Simulation summary

| Formula | Case | Functional | Remark | Shortest non-bonded adsorbate H to surface S distance [angstrom] |
|---|---|---|---|---|
| EtSH adsorbed on zinc-blende ZnS(110), with one H2S for each top Zn, a third of them split into SH and H | 0.82 intact molecules per nm² | r2SCAN+rVV10 | at best metastable, as a reacted form is lower in r2SCAN+rVV10 | 2.92 |